| formula | space group | theory | largest spin moment on one atom [μB] |
|---|---|---|---|
| CaMnO2 | I41/amd | DFT-PBE | 4.168 |